First-principles data

[r2SCAN meta-GGA] Y2ScHf2Ge4 (P21/c): shear elastic modulus = 67 GPa, Young's modulus (Y) = 165 GPa
[r2SCAN+rVV10] ZnBe3Te4 (No. 31): shear elastic modulus = 37 GPa, Young's modulus (Y) = 92 GPa
[r2SCAN+rVV10] Sn2SiS4 (P21/c): shear elastic modulus = 10 GPa, Young's modulus (Y) = 24 GPa
[r2SCAN+rVV10] Co2RuO6 (No. 148): shear elastic modulus = 48 GPa, Young's modulus (Y) = 120 GPa